formula; space group; theory; lattice constant a [angstrom]; cell length c [angstrom]
HfPtAl; #189; PBEsol; 7.087; 3.554
Mg₂Cd₃ZnS₆; #156; r2SCAN; 4.050; 19.85